Calculated properties

compound	space group	case	theory	remark	result
Ca2YAu2AgIn3	Amm2	-	DFT-LDA	doubtful: it includes the strain energy of another functional's geometry	formation energy per atom -0.7 eV per atom
Mn₄BeSn₇	Immm, orthorhombic	middle pair	HSE	doubtful: it includes the strain energy of another functional's geometry	energy change ΔE on forming the pair from isolated defects -0.437 eV
Sc4Pt2PdAg	R-3m	neutral Pt-on-Pd antisite, 32-atom cell, from the pure elements	r²SCAN+rVV10	-	energy of formation -0.7 eV
RaBe₂P₂	I4/mmm, tetragonal	-	r²SCAN	-	conduction-band effective mass 0.36 m₀
Y₄RuCu₃	P4/mmm, tetragonal	(110)-oriented surface, 4.8 Å thick layer	r²SCAN+SOC	-	vacuum work function 3.2 eV
Nb6Al7	R-3m	Hg substituting for Al (6-fold site), 1 in 28	r²SCAN	-	unit-cell parameter a 5.177 Å; unit cell dimension c 27.47 Å; avg. dopant–NN distance (6 neighbors) 2.655 Å; atomic volume change ΔΩ/Ω0 0.479 %
2H-WTe₂	P6₃/mmc, hexagonal	-	r²SCAN+rVV10	-	unit-cell parameter a 3.539 Å; unit cell dimension c 14.20 Å
Ag₇AuAl₂Sb	Cm, monoclinic	-	SOGGA11	-	DOS within ~0.4 eV of EF 0.296 states/eV per atom
Zr₂Co₂Sn	Cmmm, orthorhombic	(100)-oriented surface, 7.8 Å thick layer	r²SCAN	-	vacuum work function 3.9 eV
Sr₃InAlSi₂	Imm2, orthorhombic	(010)-oriented surface, 7.2 Å thick layer	r²SCAN	-	surface energy σ 0.9 J m-2
RuPt₂	I4/mmm, tetragonal	(001)-oriented surface, 5.8 Å thick layer	WC	doubtful: it includes the strain energy of another functional's geometry	surface energy σ 2.0 J m-2
CoSnF₆	R3̄, rhombohedral	substitutional Fe impurity at the Co site, 1-in-4 replacement	HSE	doubtful: it includes the strain energy of another functional's geometry	substitution energy 0.0 eV
SrLa₅In₄	P4/mmm, tetragonal	-	optPBE-vdW	-	DOS within ~0.2 eV of EF 0.974 states/eV per atom
FeRh₂Al₈	Immm, orthorhombic	(001)-oriented surface, 10.7 Å thick layer	r²SCAN+rVV10	not the ground state; doubtful: it includes the strain energy of another functional's geometry	surface energy σ 2.0 J m-2
Pb₅SnS₄Se₂	P3̄m1, trigonal	(101̄0)-oriented surface, 3.6 Å thick layer	MS2	-	electron affinity (EA) 3.8 eV
CoNi₃	R3̄m, rhombohedral	(112̄0)-oriented surface, 7.3 Å thick layer	MACE-MPA-0 (machine-learned potential)	-	surface energy σ 2.9 J m-2